Computed values

* rhombohedral perovskite lanthanum aluminate, Sr(La), in its lowest form at each charge: HSEsol (remark: rough, as the host's stress is far from linear; the supercell may bias an open shell's anisotropy; not checked against measurements) slope of the formation energy with tensile biaxial strain in the (001) plane (charge 0) -3 meV/%, slope of the formation energy with tensile strain under uniaxial stress along [100] (charge 0, minimum over orientations) -18 meV/%, slope of the formation energy with tensile strain under uniaxial stress along [100] (charge 0, maximum over orientations) 23 meV/%
* Si2N2O (space group Cmc21), Al on Si's site next to Al on Si's site, in its lowest form at each charge: HSE (remark: the supercell may bias an open shell's anisotropy; not checked against measurements) slope of the formation energy with tensile biaxial strain in the (001) plane (charge +1, Fermi level at the valence band top) -137 meV/%, slope of the formation energy with tensile strain under uniaxial stress along [100] (charge +1, Fermi level at the valence band top) -70 meV/%
* monoclinic hafnium oxide, nearest-neighbor W(Hf)–S(O) pair, in its lowest form at each charge: HSE (remark: the supercell may bias an open shell's anisotropy; not checked against measurements) slope of the formation energy with tensile biaxial strain in the (001) plane (charge 0) -235 meV/%, slope of the formation energy with tensile strain under uniaxial stress along [100] (charge 0) -15 meV/%
* argutite (germanium dioxide), Cd(Ge), in its lowest form at each charge: DD-r2SCAN (remark: the supercell may bias an open shell's anisotropy; not checked against measurements) slope of the formation energy with tensile biaxial strain in the (001) plane (charge 0) -158 meV/%, slope of the formation energy with tensile strain under uniaxial stress along [100] (charge 0) -41 meV/%
* hafnium silicate (space group I41/amd, No. 141), nearest-neighbor La(Hf)–F(O) pair, in its lowest form at each charge: HSEsol (remark: the supercell may bias an open shell's anisotropy; not checked against measurements) slope of the formation energy with tensile biaxial strain in the (001) plane (charge +1, Fermi level at the valence band top) -296 meV/%, slope of the formation energy with tensile strain under uniaxial stress along [100] (charge +1, Fermi level at the valence band top, minimum over orientations) -167 meV/%, slope of the formation energy with tensile strain under uniaxial stress along [100] (charge +1, Fermi level at the valence band top, maximum over orientations) -112 meV/%
* bixbyite In2O3 (space group Ia-3), Ga on In's site next to Mo on In's site, in its lowest form at each charge: HSE (remark: the supercell may bias an open shell's anisotropy; not checked against measurements) slope of the formation energy with tensile biaxial strain in the (001) plane (charge +2, Fermi level at the valence band top, minimum over orientations) 95 meV/%, slope of the formation energy with tensile biaxial strain in the (001) plane (charge +2, Fermi level at the valence band top, maximum over orientations) 137 meV/%, slope of the formation energy with tensile strain under uniaxial stress along [110] (charge +2, Fermi level at the valence band top, minimum over orientations) 16 meV/%, slope of the formation energy with tensile strain under uniaxial stress along [110] (charge +2, Fermi level at the valence band top, maximum over orientations) 58 meV/%
* cubic Sc2O3 (space group Ia-3), F on O's site next to F on O's site, in its lowest form at each charge: HSE (remark: the supercell may bias an open shell's anisotropy; not checked against measurements) slope of the formation energy with tensile biaxial strain in the (001) plane (charge -1, Fermi level at the valence band top, minimum over orientations) -122 meV/%, slope of the formation energy with tensile biaxial strain in the (001) plane (charge -1, Fermi level at the valence band top, maximum over orientations) -70 meV/%, slope of the formation energy with tensile strain under uniaxial stress along [110] (charge -1, Fermi level at the valence band top, minimum over orientations) -75 meV/%, slope of the formation energy with tensile strain under uniaxial stress along [110] (charge -1, Fermi level at the valence band top, maximum over orientations) -18 meV/%
* β-gallium oxide, nearest-neighbor Si(Ga)–Be(Ga) pair, in its lowest form at each charge: HSE (remark: the supercell may bias an open shell's anisotropy; not checked against measurements) slope of the formation energy with tensile biaxial strain in the (001) plane (charge +1, Fermi level at the valence band top) 205 meV/%, slope of the formation energy with tensile strain under uniaxial stress along [100] (charge +1, Fermi level at the valence band top) 37 meV/%
* α-quartz silica (space group P3221, No. 154), Au(Si), in its lowest form at each charge: HSEsol (remark: the supercell may bias an open shell's anisotropy; depends on the cell's size; not checked against measurements) slope of the formation energy with tensile biaxial strain in the (001) plane (charge 0) -72 meV/%, slope of the formation energy with tensile strain under uniaxial stress along [100] (charge 0, minimum over orientations) -61 meV/%, slope of the formation energy with tensile strain under uniaxial stress along [100] (charge 0, maximum over orientations) 18 meV/%
* monoclinic ZrO2 (space group P21/c), Mg on Zr's site next to Nb on Zr's site, in its lowest form at each charge: r²SCAN (remark: the supercell may bias an open shell's anisotropy; not checked against measurements) slope of the formation energy with tensile biaxial strain in the (001) plane (charge -2, Fermi level at the valence band top) 0 meV/%, slope of the formation energy with tensile strain under uniaxial stress along [100] (charge -2, Fermi level at the valence band top) -73 meV/%